Formula, Space group, Method, Formation energy from the elements [eV per atom]
In₂Te₂S, Imm2, r2SCAN+rVV10, -0.49
Ga₆RhCa, P4/mmm, r2SCAN meta-GGA, -0.47